DFT results

| crystal | system | functional | CN_eff(Gd) | mean bond length of gadolinium atoms [Å] | CN_eff(Hf) | mean bond length of hafnium atoms [Å] | CN_eff(O) | mean bond length of oxygen atoms [Å] |
|---|---|---|---|---|---|---|---|---|
| polar orthorhombic HfO2 (space group Pca2_1) with 12.5% of the cations replaced by Gd and 6.25% of the anions replaced by F | zero stress, one Hf28Gd4O60F4 special quasirandom structure (SQS) | r2SCAN+rVV10 | 6.9 | 2.298 | 6.7 | 2.132 | 3.4 | 2.140 |
| Gd-doped orthorhombic Pbcn HfO2 with 6.25% of cation sites doped and charge-compensating O vacancies on 1.56% of O sites | +3% biaxial strain relative to the polar phase's (111) plane, lowest-energy orientation for this phase, one Hf30Gd2O63 SQS cell | r2SCAN+rVV10 | 5.9 | 2.297 | 5.8 | 2.093 | 2.9 | 2.100 |